FeNi2Te4 in C2/m, biaxially strained by +2% in the (001) plane / DFT-r2SCAN / longest distance from Fe to its first shell of neighbours 2.836 Å / strain normal to the (001) plane -1.331 %